First-principles data

Calculations on Sr2CaMgO4 (Cmmm) with hybrid DFT (HSE06) (remark: doubtful: it includes the strain energy of another functional's geometry) yield an excess enthalpy over a mechanical mixture of Cmmm Ca₃MgO₄ and Cmmm Sr₃MgO₄ of 58.54 meV atom⁻¹.